Calculated properties

r2SCAN+rVV10 predicts that a Pca2_1 Hf0.5Zr0.5O2 (111) slab in vacuum (5 cation layers) (both faces modified, each with 2 × (2 F replacing one O) per 45 Å² cell, Hf and Zr occupying alternate planes, polar along c) (remark: not checked against measurements; the k-mesh can miss a band edge) has an EA (bulk band edge, positive polar face) of 2.03 eV and a bulk-referenced electron affinity (negative polarization face) of 5.19 eV.

one-shot HSE06 on r2SCAN+rVV10 orbitals and geometries predicts that a slab model of the tetragonal HfO2 (112) surface (P42/nmc, free-standing, 8 cation layers) (HCl adsorbed on both surfaces at 3 per 36 Å² each, indexed to lattice parameters 3.6, 3.6 and 5.2 Å) (remark: not checked against measurements; it may have no barrier to the lower form; sensitive to the arrangement of H; only metastable; the k-mesh can miss a band edge) has an electron affinity from the bulk CBM, averaged over both surfaces of 3.48 eV.